With r2SCAN, we obtain for NbOsB [P-62m] a net magnetic moment μ of 0.0 μB/atom.
Calculations on LiYSb [P6₃/mmc] with r2SCAN yield a net magnetic moment μ of 0.0 μB/atom.
With r2SCAN, we obtain for DyAuSi [P6₃mc] (remark: 4f moments left out) a net magnetic moment μ of 0.0 μB/atom.
Calculations on YTi₂Ge [Cmcm] with PBE yield a net magnetic moment μ of 0.1 μB/atom.
Calculations on NbMoC2 [R-3m] with PBE yield a net magnetic moment μ of 0.0 μB/atom.
Calculations on TiOI [Pmmn] with r²SCAN+rVV10 (remark: the magnetic order is undecided) yield a net magnetic moment μ of 0.3 μB/atom.
Calculations on NbWMo [Fmm2] with r2SCAN yield a net magnetic moment μ of 0.0 μB/atom.
Calculations on YMn₃O₆ [Pmc2₁] with r2SCAN yield a net magnetic moment μ of 0.2 μB/atom.
Calculations on CuFeGaO₄ [C2/c] with r2SCAN yield a net magnetic moment μ of 0.0 μB/atom.
With r2SCAN, we obtain for BaRhSi [P4/nmm] a net magnetic moment μ of 0.1 μB/atom.
Calculations on CuTiO₃ (copper titanate) [P4/nmm] with r²SCAN+rVV10 yield a net magnetic moment μ of 0.0 μB/atom.
With r2SCAN, we obtain for Rh₄Cu₂P₃ [I4/mmm] a net magnetic moment μ of 0.0 μB/atom.